Calculated properties

According to rev-vdW-DF2, Ru(dmbd)(CO)2 adsorbed on Ru(10-15) (dmbd: 2,3-dimethylbutadiene) (remark: a bond is so stretched that an adsorbate may be little more than its pieces) has a minimum Ru-Ru bond length between adsorbate and surface of 2.55 angstrom, a nearest surface Ru distance from adsorbate C of 2.10 angstrom, a maximum C–C bond distance in the adsorbate of 1.52 angstrom, a maximum Ru-C bond length within the adsorbate of 1.96 angstrom and a carbon–oxygen bond length in the adsorbate of 1.22 angstrom.